DFT results

germanium dangling bond with three germanium neighbors after fluorine addition, close to the interface of HfO$_{2}$ with Ge(001), 0.6 Å inside the Ge from interface 2, where its bottom (001) surface meets HfO$_{2}$ / r²SCAN (remark: one site in one model; the site was built around H, so may be tight; a lower structure may be missing; the passivant also bonds to other atoms; not checked against measurements) / binding energy (positive if bound) relative to interstitial F 7.1 Å into the Ge (Fermi level at the VBM of Ge): 2.05 eV / binding energy (positive if bound) relative to interstitial F 7.1 Å into the Ge (Fermi level at mid-gap of Ge): 1.79 eV / binding energy (positive if bound) relative to interstitial F 7.1 Å into the Ge (Fermi level at the CBM of Ge): 1.53 eV
a Ge dangling bond (backed by two Ge and one O) with added F near the interface of Al2O3 on Ge(001), 0.8 Å into the Ge from interface 1, the upper (001) face of Ge against Al2O3 / r²SCAN (remark: one site in one model; the site was built around H, so may be tight; a lower structure may be missing; the passivant also bonds to other atoms; not checked against measurements) / binding energy (positive if bound) relative to interstitial F 7.1 Å into the Ge (Fermi level at the VBM of Ge): 2.28 eV / binding energy (positive if bound) relative to interstitial F 7.1 Å into the Ge (Fermi level at mid-gap of Ge): 2.02 eV / binding energy (positive if bound) relative to interstitial F 7.1 Å into the Ge (Fermi level at the CBM of Ge): 1.75 eV